According to N12, a sheet of TaPdNiTe3 (P21/m) (1 layer) has a workfunction of 4.3 eV. According to PBEsol, Cu at the Ga position (Cu_Ga) in α-Ga2O3 (1-in-16 replacement) has a total spin magnetic moment of the cell of 2 μ_B and a max. atomic spin moment ms of 0.924 μ_B. At the SevenNet-l3i5 (machine-learned potential) level, Pb3CdSeTe3 (Cm) (remark: without LO-TO splitting) shows a highest optical phonon frequency at Γ of 118 cm-1. According to PBEsol, a (100) film of Fe5Pt5Pd2 (about 12 Å thick (on the ordered crystal's own axes), with Co for the outermost Fe) has a computed band-gap energy of 0.0 eV. At the PBEsol level, neutral Pd on the Ti site (Pd_Ti) (site 2 of 4) in tetragonal Ni3PdTi8 (P4/mmm, #123) (supercell of 48 atoms) shows an avg. 1NN radial relaxation around the defect (+ outward, − inward) of 0.017 Å and a largest host-atom relaxation distance of 0.220 Å. At the r²SCAN level, a neutral Ca vacancy in Sr2CaIr (Pnma) (32-atom cell, from the pure elements) shows an E_f of 2.0 eV. At the MS-B86bl level, trigonal Si7Ti10 (P-31m, #162) shows an electronic density of states near the Fermi level (within about 0.4 eV) of 0.686 states/eV per atom. According to TASK, a rhombohedral Mo6Nb(0001) slab (R-3m, #166) (12.7 Å thick layer) has a computed band-gap energy of 0.0 eV. At the PBEsol level, SrAgZn (P-62m) shows a volume per atom of 24 Å³/atom. According to r2SCAN+SOC, a tetragonal ordered ScSe0.8S0.2(100) slab (I4/m, #87) (8.5 Å thick layer) has a workfunction of 2.8 eV. At the r²SCAN level, a tetragonal Mg2RhZr(100) slab (I4/mmm, #139) (10.7 Å thick layer) shows an electronic density of states near the Fermi level (within about 0.2 eV) of 0.693 states/eV per atom. At the PBEsol level, neutral Ga on the As site (Ga_As) (site 2 of 3) in monoclinic ordered GaP0.375As0.625 (P2, #3) (supercell of 32 atoms) (remark: doubtful: the moment doesn't fit the electron count, so bands are partly filled on this k-mesh) shows a total spin magnetic moment of the cell of 0.885 μ_B and a max. atomic spin moment ms of 0.101 μ_B.